Simulation summary

tetragonal WSiO4 (I41md) by SOGGA (remark: doubtful: the cell and its end members may not have kept one structure) → E_mix (ref. SiO2 and WO2, both P42/mnm) 199.2 meV atom⁻¹